When Ti substituting for Si at the coincidence interface of C54 TiSi2(001) with two sheets of graphene (most stable site, one antisite atom per 0.59 nm², matched at 1:4 surface cells, rotated by 0.1°, graphene strained by -2.8% and -3.4%, with a the shortest axis and c the longest) is calculated with r²SCAN+rVV10 (remark: an idealized interface, with no sites tried inside the graphene), the shortest Ti-Si bond length at the antisite atom is 2.54 Å, the minimum Ti-Ti interatomic distance measured from the antisite atom is 2.88 Å, the shortest Ti-C bond length at the antisite atom is 3.09 Å, the Bader partial charge of the Ti antisite defect atom is 1.17 e and the site volume of the Ti antisite atom by Voronoi analysis is 17.5 Å3.

When the Ti_Si substitutional defect at the (011) twin boundary in C54-type TiSi2 (most stable site, one antisite atom per 1.13 nm², with a the shortest axis and c the longest) is calculated with r²SCAN, the shortest Ti-Si bond length at the antisite atom is 2.47 Å, the minimum Ti-Ti interatomic distance measured from the antisite atom is 2.56 Å, the Bader partial charge of the Ti antisite defect atom is 0.97 e, the Ti-antisite magnetic moment (Hirshfeld) is 0.00 μB and the site volume of the Ti antisite atom by Voronoi analysis is 14.5 Å3.